Q: What does r²SCAN+rVV10 give for Zr(10-11) (P6₃/mmc) on top of TaN(100) (Fm-3m)?
A: The work of interfacial separation is 3.95 J/m^2, the minimum distance across the interface d_min is 2.20 Å and the work function of the film minus that of the substrate is 0.745 eV.

Q: What does DFT (r2SCAN) give for the (112) facet of YCu₂Ge₂ (I4/mmm)?
A: The E_vac − E_F is 4.35 eV.

Task: estimate the r²SCAN with HSE06 band edges result for the RuO₂/AlGaSb₂(001) interface (remark: this method failed a lab check: a barrier's change between two contacts on one III–V crystal; this method failed a lab check: a barrier's change between two nitrides or other such compounds on Si or Ge).
Answer: n-type barrier height 0.972 eV and p-type barrier height -0.124 eV

Task: estimate the a dielectric-dependent hybrid+SOC result for the β-Ga₂O₃/β-AlGaO₃ heterojunction, coherently strained to (010)-oriented β-Al₀.₂₅Ga₁.₇₅O₃ (remark: this method failed a lab check: barrier for holes).
Answer: E_v(first layer) - E_v(second layer) 0.00822 eV

Task: estimate the r²SCAN+rVV10 result for La₂O₂Te(101) (I4/mmm) on top of GdVO₄(100) (I4₁/amd).
Answer: work of interfacial separation 0.574 J/m^2, minimum distance across the interface d_min 2.56 Å and interface dipole potential -1.57 eV

Q: What does r²SCAN+rVV10 give for CoSi(111) (P2₁3) on top of Ta₂N(0001) (P-31m)?
A: The work of interfacial separation is 5.21 J/m^2, the minimum distance across the interface d_min is 2.53 Å and the work function of the film minus that of the substrate is 0.229 eV.

Task: estimate the r²SCAN+rVV10 result for Fm-3m Ag(111) on Fm-3m HoN(100) (remark: this method failed a lab check: work of separation).
Answer: work of interfacial separation 1.23 J/m^2

Q: What does r²SCAN+rVV10 give for F-43m LiZnN(110) on Cc BiScO3(010), fit 2?
A: The work of interfacial separation is 1.80 J/m^2 and the minimum distance across the interface d_min is 1.79 Å.

Q: What does r²SCAN+rVV10 give for ScS(100) (Fm-3m) on top of SiO₂(100) (I-42d)?
A: The minimum distance across the interface d_min is 1.87 Å.

Task: estimate the r²SCAN+rVV10 with HSE06 band edges result for P63/mmc Hf(0001) on P-4m2 Ga2AsP(112) [zincblende (110)] (remark: this method failed a lab check: a barrier's change between two metals on one substrate).
Answer: n-type barrier height 0.726 eV and p-type barrier height 1.03 eV

Task: estimate the DFT (r2SCAN) result for Ni₂ScSbO₆ (R3).
Answer: cell volume per atom 10.8 Å3/atom

Q: What does r²SCAN+rVV10 with HSE06 band edges give for the Pb₂ZrTiO₆(110) (I4mm) [perovskite (100)]/PbS(100) (Fm-3m) heterojunction?
A: The E_v(film) - E_v(substrate) is -1.74 eV.